First-principles data

* Ti3N (No. 182): DFT (r2SCAN) density 4.75 g/cm³, energy above competing phases 14 meV/atom, cohesive energy 5.79 eV/atom, states at Fermi level 0.35 per eV per atom
* DySi3O (P-3m1), temperature: 300: r2SCAN+rVV10 lattice thermal conductivity along c at 300 K by the Boltzmann equation in r2SCAN 4.94 W/(m K)
* Sc3SiCl3 (No. 214): r2SCAN, from the Fermi surface mean plasma frequency 1.86 eV
* AgCdZnAlTe4 (No. 82): an optimally tuned hybrid with spin-orbit coupling calculated band gap 2.07 eV
* Ga3Mo2Se7 (P-6): r2SCAN+rVV10 with the gap of HSE06, with independent particles highest principal refractive index at 1550 nm 3.24
* Mg2TiVWN5 (No. 186), wavelength: 633, thickness: 10: DFT (r2SCAN) (remark: only rough, in a semimetal) ratio of the second-greatest to the greatest of the three principal plasma energies 0.59
* Pt2Si (No. 139): G0W0@r2SCAN lifetime of electrons at 2 eV by G0W0 9.4 fs, inelastic mean free path of electrons at 2 eV by G0W0 11.3 nm, inelastic mean free path of electrons at 5 eV by G0W0 2.3 nm, lifetime of holes at 2 eV by G0W0 14.3 fs, inelastic mean free path of holes at 2 eV by G0W0 9.9 nm
* NbO2I (Cm): r2SCAN+rVV10 volume 21.8 Å³/atom